Simulation summary

Mo on the Al site in α-Al₂O₃ (total magnetic moment 0 μB for q = -3 and 1 μB for q = -4, metastable configuration at q = -3) was studied in HSE06 (remark: a lower electronic state was found; an unsure charge correction; such values missed their lab check), where its lattice relaxation energy in charge state -3, starting from the relaxed structure of charge state -4 equals 1.07 eV, its S (q = -3, from the q = -4 geometry) equals 14, its effective phonon energy ħΩ in charge state -3, along the -3/-4 configuration coordinate equals 65 meV, its lattice relaxation energy in charge state -4, starting from the relaxed structure of charge state -3 equals 1.07 eV, its S (q = -4, from the q = -3 geometry) equals 14 and its effective phonon energy ħΩ in charge state -4, along the -3/-4 configuration coordinate equals 65 meV.
Within r2SCAN, the Cu_Rh-N_i pair in cubic Rh (Fm3̄m) (108-site supercell, pair separation 4.26 Å, 1 common host neighbor, N coordinated by 6 Rh) (remark: not checked against measurements) is found to have a pair binding energy (positive when binding is favorable) of 0.046 eV.
Within rev-vdW-DF2 + harmonic transition-state theory, outward hopping of atomic N at the Mo(111) facet (most weakly bound atom of a 5.8 atoms/nm² N adlayer (3 per cell), the rest remaining adsorbed, from its most stable site at a depth of 2.15–4.3 Å to its most stable subsurface site within 2.15 Å of the surface) (remark: not checked against measurements) is found to have a base-10 logarithm of the rate constant in s⁻¹ at 200 °C of -0.4, a base-10 logarithm of the rate constant in s⁻¹ at 300 °C of 1.9 and a base-10 logarithm of the rate constant in s⁻¹ at 400 °C of 3.6.
Within HSE06 on r2SCAN geometries, a Ga atom (bonded to 4 O; 3.84 Å from the defect) at an O vacancy holding two H (charge +2; as one H on metal and a hydroxyl; the missing O was bonded to 1 In, 1 Ga and 1 Zn; nearest metals Ga at 2.0 Å, In at 2.2 Å, Zn at 2.2 Å, Ga at 3.2 Å and Ga at 3.8 Å) in amorphous In-Ga-Zn oxide (In:Ga:Zn = 1:4:1) (remark: such values missed their lab check; a learned potential made the glass) is found to have a C_Q (e²qQ/h) of ⁷¹Ga of 10.1 MHz.